Calculations on RbH$_{2}$SI in No. 51 with r²SCAN+rVV10 yield a m$_{h}$* (DOS) of 2.9 mₑ, an effective density of states in the valence band at 300 K of 1.2e+20 cm⁻³ and an energy separation between the two highest valence bands of 0.00 eV.
With r2SCAN, we obtain for X1-holmium monosilicate a stiffness matrix element C$_{11}$ of 246 GPa, a stiffness matrix element C$_{12}$ of 124 GPa, a stiffness matrix element C$_{13}$ of 77.8 GPa, a stiffness matrix element C$_{22}$ of 259 GPa, a stiffness matrix element C$_{23}$ of 124 GPa and a stiffness matrix element C$_{33}$ of 251 GPa.
Calculations on Ca$_{4}$YIn$_{5}$ in No. 123 with r2SCAN yield an absorption cross section per unit volume of a small sphere in water from 400 to 700 nm of 19 μm²/μm³ and an absorption cross section per unit volume of a small sphere in water from 700 to 1350 nm of 6.7 μm²/μm³.
With r2SCAN, we obtain for La$_{2}$MgPd$_{4}$Sn$_{3}$ in No. 115 a calculated density of 8.00 g/cc.
With r2SCAN, we obtain for Nb$_{4}$InB$_{2}$As in No. 187 an absorption cross section per unit volume of a small sphere in water from 400 to 700 nm of 11 μm²/μm³ and an absorption cross section per unit volume of a small sphere in water from 700 to 1350 nm of 4.7 μm²/μm³.
Calculations on AlNbO$_{4}$ (aluminum niobate) in No. 60 with r2SCAN yield a Pugh ratio (K/G) of 2.08, a longitudinal sound velocity of 8.98 km/s, a transverse elastic wave velocity v$_{t}$ of 4.87 km/s, a mean sound velocity v$_{m}$ of 5.43 km/s, a T$_{D}$ of 749 K and a minimum lattice thermal conductivity of 2.2 W/mK.
Calculations on AgCu$_{2}$F$_{5}$ in No. 63 with r2SCAN yield a separation of the two highest valence bands in the VBM spin channel of 0.00 eV.
Calculations on MoRhPt in No. 107 with r2SCAN yield an Im ε$_{inter}$ at ħω = 0.5 eV of 69, an Im ε$_{inter}$ at ħω = 0.75 eV of 82, an Im ε$_{inter}$ at ħω = 1 eV of 73, an Im ε$_{inter}$ at ħω = 1.25 eV of 58, an Im ε$_{inter}$ at ħω = 1.5 eV of 56 and an Im ε$_{inter}$ at ħω = 2 eV of 35.